crystal	symmetry	system	method	remark	result	experiment
Fe3Ge(311) slab	Pm-3m	6.5 Å thin film	r2SCAN meta-GGA	-	surface energy γ 2.04 J/m²	-
SrRhCoAs2(100) slab	I-4m2	3.9 Å thin film	DFT (PBEsol)	-	N(E) within ~0.2 eV of EF 0.967 states/eV per atom; spin polarization P close to the Fermi level -18.82 %; max. atomic spin moment ms 0.636 μB	-
PdNiCu	I4mm	-	HSE12s	-	N(E) within ~0.4 eV of EF 0.279 states/eV per atom; spin polarization P close to the Fermi level -26.19 %; max. atomic spin moment ms 1.468 μB	-
W3AgRh8	P1	distant pair	HSE06 hybrid DFT	doubtful: the average over energy may be far from the value at the Fermi level itself, and can even change the other way	N(E) within ~0.4 eV of EF 0.458 states/eV per atom	-
Na2CdGeO4(100) slab	I-4	12.8 Å thin film	HSE06 hybrid DFT	-	calculated bandgap 3.10 eV	-
Zr2TaWC4	P2/m	neutral Ta-on-W antisite defect (TaW), 32 atoms per supercell	r2SCAN meta-GGA	-	N(E) within ~0.4 eV of EF 0.279 states/eV per atom	-
HfFe4Ge6(001) slab	I-42m	4.3 Å thin film	DFT (PBEsol)	-	surface energy γ 1.85 J/m²	-
ScInAlN3	C2/c	neutral Al-on-In antisite defect (AlIn), 36-atom supercell, referenced to the pure elements	HSE06 hybrid DFT	doubtful: it includes the strain energy of another functional's geometry	defect formation energy -2.86 eV	-
Mg3SnSTe2Se	Cm	-	MN15	doubtful: it includes the strain energy of another functional's geometry	energy relative to the composition-weighted average of Mg3SnSSe3 and Mg3SnSTe3 in their Cm forms 17.35 meV/atom	-
Ca2Ni3GaSi4	C222	Ag-on-Ni substitution (AgNi) (4-fold site), 1 of 9 replaced	DFT (PBEsol)	doubtful: it relaxed to a cell whose proportions differ from the given one's by over 8%	substitution energy 0.57 eV	-
Nb2CuSi2	Immm	(100) surface, 7.3 Å film	HSE06 hybrid DFT	-	N(E) within ~0.2 eV of EF 0.469 states/eV per atom	-
HfTiSSe3	Pm	2D slab, 2 monolayers	HISS+SOC	-	calculated lowest direct bandgap 0.846 eV	-
Ca2AgN	Cmcm	(001) surface, 4.9 Å film	vdW-DF-C09	-	surface energy γ 0.94 J/m²	-
K4AgCl5	I4	-	DFT (PBEsol)	-	elastic tensor component C13 7.61 GPa; elastic tensor component C33 36.53 GPa; elastic tensor component C44 5.68 GPa; Poisson's ratio (Voigt–Reuss–Hill average) 0.319; polycrystalline longitudinal sound velocity 3.450 km/s; polycrystalline shear wave velocity 1.779 km/s	-
In7GaP5As3	P3m1	neutral vacant P site (VP) (site 2 of 5), 48-atom supercell, referenced to the pure elements	DFT-LDA	doubtful: it includes the strain energy of another functional's geometry	defect formation energy 2.71 eV	-
Ta3V3FeIr	R3	-	r2SCAN meta-GGA	-	N(E) within ~0.4 eV of EF 0.689 states/eV per atom; shear modulus (VRH average) 114.7 GPa; Young's modulus E in the Hill approximation 296.9 GPa; energy relative to the composition-weighted average of V6FeIr and Ta6FeIr in their Pm-3 forms 29.57 meV/atom; Poisson's ratio (Voigt–Reuss–Hill average) 0.294; polycrystalline longitudinal sound velocity 5.444 km/s	-
Y5CuTe4	I4/m	-	HSE06 hybrid DFT	-	calculated bandgap 0.00 eV	-
Pt3Ni4(010) slab	Immm	8.9 Å thin film	r2SCAN meta-GGA	-	net magnetic moment μ 0.67 μB/atom	-
Ga4AlSb5(100) slab	I-4m2	6.5 Å thin film	DFT-LDA	-	electron affinity 4.77 eV	-
LaIrZn(100) slab	Pnma	10.6 Å thin film	optB88-vdW	-	WF 4.32 eV	-
Mn4CuS8	F-43m	-	PET-OMat-S (machine-learned potential)	not the ground state	shear modulus (VRH average) 35.46 GPa; Young's modulus E in the Hill approximation 89.40 GPa; elastic tensor component C11 102.5 GPa; elastic tensor component C12 42.07 GPa; elastic tensor component C44 39.49 GPa; Poisson's ratio (Voigt–Reuss–Hill average) 0.260	-
Tl3AsSe3	R3m	-	HSE06@PBE	-	calculated width of the largest electronic gap close to EF 1.201 eV; calculated ε(lowest unoccupied) − ε(highest occupied) 1.201 eV	band gap 1.3 eV
K4CdBi2	R-3m	-	PET-MAD-S 1.6 (machine-learned potential)	-	shear modulus (VRH average) 5.21 GPa; Young's modulus E in the Hill approximation 13.65 GPa; elastic tensor component C11 25.52 GPa; elastic tensor component C12 6.50 GPa; elastic tensor component C13 3.23 GPa; elastic tensor component C33 31.24 GPa	-
V3Mo2Ru	P4/mmm	-	HSE06 hybrid DFT	doubtful: it includes the strain energy of another functional's geometry	E_form -0.29 eV atom⁻¹	-
Hg2Zn2S3Te(11-20) slab	P3m1	6.1 Å thin film	MACE-MPA-0 (machine-learned potential)	-	surface energy γ 0.11 J/m²	-
TaW4Ir5(110) slab	P4/mmm	5.9 Å thin film	r2SCAN+rVV10	-	calculated bandgap 0.00 eV	-
Ti2VO4	Fdd2	-	r2SCAN meta-GGA	doubtful; without LO-TO splitting	highest optical phonon frequency at Γ 552 1/cm	-
MgIr2Zn6	-	(11-20) film, about 7 Å thick ({10-10} on the underlying hexagonal axes), with Ag for the outermost Zn	HISS+SOC	-	N(E) within ~0.2 eV of EF 0.356 states/eV per atom	-
TaRh5Ga4(110) slab	P4/mmm	4.1 Å thin film	r2SCAN+SOC	-	WF 4.65 eV	-
CaMg4La5	P4/mmm	-	r2SCAN+SOC	-	calculated bandgap 0.00 eV	-
Ru2Al3	I4/mmm	Cu-on-Al substitution (CuAl) (next to 6 Al and 8 Ru), 1 of 15 replaced	DFT-LDA	-	N(E) within ~0.4 eV of EF 0.397 states/eV per atom	-
SnSb2Te4	R-3m	Pt substituting for Sn, 1 in 4	r2SCAN meta-GGA	doubtful: it includes the strain energy of another functional's geometry	substitution energy 1.16 eV	-